Calculated properties

Compound; Symmetry; Case; Method; Remark; Result
Hf2TiRu3Fe3Sn3; Imm2, #44; -; DFT (r2SCAN); -; lowest optical phonon frequency at Γ (imaginary shown as negative) 117.7 cm-1
TiGeO4; I-4m2; -3% biaxial strain in the (001) plane; DFT (r2SCAN); -; mean atomic volume 10.8 Å³ per atom
MoF3; C2/m, #12; -; r2SCAN+rVV10; -; avg. NN distance at the F site (2 neighbors) 2.036 Å
Ba4Ge3O10; I4/mmm, #139; +1.5% uniaxial strain along [110]; DFT (r2SCAN); -; "strain energy per atom 2.301 meV per atom; applied uniaxial stress (σ > 0 for tension) 3.684 GPa"
Sn2PbSi5; P-42m, #111; -; hybrid DFT (HSE06); without LO-TO splitting; highest optical phonon frequency at Γ 436 cm-1
YMn2Ga2C; P4/mmm, #123; -3% uniaxial strain along [100], other dimensions held; hybrid DFT (HSE06); -; net spin moment 0.95 μ_B/atom
CaRu2S6; P-31m; -; DFT (PBEsol); -; mean atomic volume 17.7 Å³ per atom
K2NaNbSe4; I-42m; -; AM05; without LO-TO splitting; highest optical phonon frequency at Γ 305 cm-1
Na2SnTeO6; R-3, #148; -; DFT (PBEsol); -; "c13 81.58 GPa; c33 223.8 GPa; c44 58.70 GPa; ν_H 0.281; speed of sound (longitudinal, polycrystalline) 6.507 km s⁻¹; transverse elastic wave velocity in the polycrystal 3.594 km s⁻¹"
Ni3Se5O; R3, #146; -; rVV10; -; E_form -0.29 eV per atom
LaPtNiSn; R3m, #160; -; HISS+SOC; -; "mean density of states in a window of roughly ±0.2 eV centred on E_F 0.466 states/eV per atom; mean Fermi speed 5.941 10⁵ m/s"
HfTaZn; Ima2; -; DFT (PBEsol); -; electron-phonon resistivity at 300 K 47.1 μΩ cm
Mg2HgZn2Se5; I-4m2, #119; -; DFT (PBEsol); -; "orientationally averaged effective hole mass (harmonic average) 0.297 m_0; arithmetic mean of the Voigt and Reuss shear moduli 18.89 GPa; Young's modulus (Voigt–Reuss–Hill average) 50.81 GPa; c11 86.05 GPa; c12 29.86 GPa"
HfZrCo2Zn; Imm2, #44; -; DFT (LDA); -; mean density of states in a window of roughly ±0.2 eV centred on E_F 0.889 states/eV per atom
TaTi4CN4; P3m1, #156; -; DFT (r2SCAN); -; "mean density of states in a window of roughly ±0.2 eV centred on E_F 0.332 states/eV per atom; near-E_F spin polarization 30.72 %; highest spin magnetic moment among all atomic sites 0.591 μB"
SbAl2B2As5; R3m, #160; -; DFT (r2SCAN); -; "mass per unit volume 4.610 g/cm3; mean NN distance 2.273 Å; a 3.722 Å; c-axis length 51.53 Å; avg. NN distance at the Sb site (4 neighbors) 2.812 Å"